{"compound": "RhCu₅Al₂", "space_group": "R3̄m, rhombohedral", "method": "r2SCAN", "average DOS within approximately ±0.2 eV of the Fermi level [states/eV per atom]": 0.288}
{"compound": "ZrSi₃C₂Ge₂", "space_group": "R3m, rhombohedral", "system": "external pressure of 2.5 GPa", "method": "GFN1-xTB (tight binding)", "cell volume per atom [A^3/atom]": 16.9}